formula; symmetry; case; method; remark; result
CrSeTe; P3m1; -; v2-sregTM; -; net moment 0.82 μB/atom
silver scandium germanide Ag2ScGe; P4/mmm; -; DFT-LDA; without LO-TO splitting; top optical phonon 235 cm-1
YAgSeS; P3m1; ε_biax = -0.5% in the (0001) plane; r2SCAN meta-GGA; -; "lattice constant a 4.083 Å; lattice constant c 20.50 Å; density 5.181 g/cm³; mean distance to the nearest neighbour 2.631 Å; shortest distance from Se to its first shell of neighbours 2.564 Å; longest distance from Se to its first shell of neighbours 2.897 Å"
calcium tin oxide Ca6Sn2O; Fm-3m; -; GGA-PBEsol; without LO-TO splitting; top optical phonon 317 cm-1
Zn2SSe; P3m1; -; mBJ; -; calculated band gap 3.05 eV
SnSiGe3O9; C2; -; MACE-MPA-0 (machine-learned potential); -; highest zone-centre vibration of the computed cell 864.1 cm⁻¹
gallium aluminum arsenide GaAlAs2; Pmm2; -; DFT-LDA; -; calculated smallest direct gap 1.105 eV
tantalum vanadium molybdenum oxide TaV2MoO6; R3; at a pressure of 2.5 GPa; PBEsol+DMFT; -; calculated band gap 0.00 eV